Computed values

| Crystal | Symmetry | Case | Functional | Remark | Result |
|---|---|---|---|---|---|
| Hf-Zn compound HfZn$_{8}$ | I4/mmm | - | PBEsol | - | N(E) within ~0.4 eV of E$_{F}$ 0.351 states/eV per atom |
| Ta2WMoSe8 | P-6m2 | - | LAK | - | N(E) within ~0.4 eV of E$_{F}$ 0.340 states/eV per atom |
| Si$_{2}$CGe | Cm | - | r2SCAN | - | N(E) within ~0.4 eV of E$_{F}$ 0.147 states/eV per atom |
| Zr$_{6}$N$_{2}$O | Pnnm | - | HISS | - | N(E) within ~0.4 eV of E$_{F}$ 0.468 states/eV per atom |
| CaPd2Ag4 | I4/mmm | neutral Ag interstitial, 28-atom cell | optPBE-vdW | - | N(E) within ~0.4 eV of E$_{F}$ 0.361 states/eV per atom |
| HfRh6Si4 | P-6m2 | neutral Rh-on-Si antisite (9-fold site), 33-atom cell | PBEsol | - | N(E) within ~0.4 eV of E$_{F}$ 0.633 states/eV per atom |
| RhGe$_{4}$ (rhodium germanide) | P3$_{1}$21 | - | r2SCAN | - | N(E) within ~0.4 eV of E$_{F}$ 0.234 states/eV per atom |
| La-Rh-In compound La$_{2}$Rh$_{2}$In$_{3}$ | C2/m | Ga$_{In}$ (next to 2 In, 6 La and 4 Rh), 8.33% Ga doping | HSE06 | - | N(E) within ~0.4 eV of E$_{F}$ 0.511 states/eV per atom |
| Sc$_{4}$PS$_{4}$ | I4/m | - | TASK | - | N(E) within ~0.4 eV of E$_{F}$ 0.300 states/eV per atom |
| In$_{2}$Ga$_{3}$Sb$_{5}$ (indium gallium antimonide) | F222 | S$_{Sb}$ (next to 4 Ga and 2 Sb), sublattice concentration 1/15 | r2SCAN | - | N(E) within ~0.4 eV of E$_{F}$ 0.380 states/eV per atom |
| Zr-Pd-In compound ZrPdIn$_{5}$ | P4/mmm | - | HSE06 | - | N(E) within ~0.4 eV of E$_{F}$ 0.396 states/eV per atom |
| MgRu$_{2}$Ge$_{2}$ (magnesium ruthenium germanide) | P4/mbm | Mg$_{Ge}$[0], 30 atoms per supercell | HSE06 | - | N(E) within ~0.4 eV of E$_{F}$ 0.296 states/eV per atom |
| Pd-Au-Bi compound Pd$_{2}$AuBi$_{4}$ | R-3m | Pd$_{Au}$[0], 28 atoms per supercell | HISS | - | N(E) within ~0.4 eV of E$_{F}$ 0.347 states/eV per atom |
| ScGe2 | Cmcm | Al substituting for Ge (next to 2 Ge and 6 Sc), 1 in 36 | r2SCAN | - | N(E) within ~0.4 eV of E$_{F}$ 0.386 states/eV per atom |
| Ti-V-Mo-Co compound TiVMoCo | P4mm | - | HSEsol | - | N(E) within ~0.4 eV of E$_{F}$ 0.532 states/eV per atom |
| Hf2PdNiSi4 | Pm | Ge substituting for Si (site 4 of 4), 1 in 16 | HSE06 | - | N(E) within ~0.4 eV of E$_{F}$ 0.362 states/eV per atom |
| ScHfN$_{2}$ (scandium hafnium nitride) | P4/mmm | Ti$_{Hf}$, sublattice concentration 1/8 | HSE06 | - | N(E) within ~0.4 eV of E$_{F}$ 0.192 states/eV per atom |
| RhAg2Zn3 | P4/mmm | - | PBEsol | - | N(E) within ~0.4 eV of E$_{F}$ 0.263 states/eV per atom; G$_{Hill}$ 46.56 GPa; Hill Young's modulus E$_{H}$ 124.8 GPa; elastic modulus C$_{11}$ 178.5 GPa; elastic modulus C$_{12}$ 108.1 GPa; elastic modulus C$_{13}$ 115.7 GPa |
| Mg-Pt-Zn compound Mg$_{3}$Pt$_{4}$Zn | C2/m | In$_{Mg}$ (next to 8 Pt and 4 Zn), sublattice concentration 1/12 | HSEsol | doubtful | N(E) within ~0.4 eV of E$_{F}$ 0.202 states/eV per atom |
| Ti$_{4}$MoSi$_{3}$ (titanium molybdenum silicide) | Cmmm | O$_{i}$[0], 32 atoms per supercell | PBEsol | - | N(E) within ~0.4 eV of E$_{F}$ 0.761 states/eV per atom |
| Nb$_{5}$HfC$_{3}$N$_{3}$ | P3m1 | Zr$_{Hf}$, sublattice concentration 1/4 | HSE06 | - | N(E) within ~0.4 eV of E$_{F}$ 0.238 states/eV per atom |
| SrPdP (strontium palladium phosphide) | P6$_{3}$/mmc | - | optB88-vdW | doubtful | N(E) within ~0.4 eV of E$_{F}$ 0.535 states/eV per atom |
| Mn3Cr2Fe3Co3Si5 | R3m | - | r2SCAN | doubtful | N(E) within ~0.4 eV of E$_{F}$ 0.399 states/eV per atom; spin polarization near the Fermi level 74.54 %; maximum local spin moment 2.937 μB; excess enthalpy over a mechanical mixture of R3m Mn$_{3}$Cr$_{5}$Fe$_{3}$Si$_{5}$ and R3m Mn$_{3}$Fe$_{3}$Co$_{5}$Si$_{5}$ 7.859 meV atom⁻¹ |
| Ti-Mo-Zn compound Ti$_{5}$MoZn$_{4}$ | P4/mmm | - | r²SCAN+rVV10+SOC | - | N(E) within ~0.4 eV of E$_{F}$ 0.768 states/eV per atom |